DFT-PBEsol run on SrCaIr2Fe2Si4 [C222] (remark: without LO-TO splitting) finished: ω_max(Γ) = 447 1/cm